Calculated properties

Compound; Symmetry; System; Theory; Remark; Formation energy [eV/atom]
ordered Al0.5Ga0.5; Amm2, no. 38; -; r2SCAN; -; 0.11
InScSe2; P4/mmm, no. 123; -; HSE06; doubtful: it includes the strain energy of another functional's geometry; -1.02
Sr2LuIn3O8; R-3m; -; r2SCAN+rVV10; -; -2.57
NaInBiH; P6_3mc, no. 186; -; HSE06; -; -0.17
ordered Hf0.75Zr0.25Sb0.5As0.5; P-3m1, no. 164; P-3m1 order with 5% unlike pairs; PBEsol; -; -0.90
Pd2Ni2GeTa; P4mm, no. 99; -; PBEsol; -; -0.23
LuBiO4; I41/a; -; BEEF-vdW; -; -2.04
hemusite (Cu6SnMoS8); -; -; PBEsol; -; -0.43
Fe2Co3Pt2Ni; Pmm2, no. 25; -; r2SCAN; -; -0.15
Hf2NbC2N; Imm2, no. 44; -; r2SCAN; -; -1.27
Sn2C13Si; P3m1, no. 156; -; PBEsol; -; 0.88
In2PdHg2Cl8; C2/m, no. 12; -; PET-OMat-S (machine-learned potential); doubtful: it includes the strain energy of another functional's geometry; -0.81
K2PbTa2O7; I4/mmm, no. 139; -; HSE06; -; -2.43
ordered Ga0.5In0.5S; R-3m, no. 166; -; SCAN+rVV10; -; -0.53
Sr5CaO6; C2/m, no. 12; -; PBEsol+D3(BJ); doubtful: it includes the strain energy of another functional's geometry; -2.95
Mg2PSb3; Cmc21; -; SevenNet-l3i5 (machine-learned potential); -; -0.04
Sc3Cu; Pm-3m; -; r2SCAN; -; 0.06
Mg4SnS2Se3; R-3m, no. 166; -; PBEsol; -; -1.14
Tl2GeBr3Cl2I; Cm; -; r2SCAN; doubtful: it includes the strain energy of another functional's geometry; -0.90
CoFeAl; I4mm, no. 107; -; r2SCAN-L; doubtful: it includes the strain energy of another functional's geometry; -0.30
MgBe2Zn3Te6; P3m1; -; SevenNet-l3i5 (machine-learned potential); -; -0.46
ZrTiSe3Te; Cm; -; HSE06; doubtful: it includes the strain energy of another functional's geometry; -1.29
Sn2H4O2SSe; Pc, no. 7; -; r2SCAN; doubtful: it includes the strain energy of another functional's geometry; -0.25
MnAu4Cd3; I4/mmm, no. 139; -; PBEsol; -; -0.11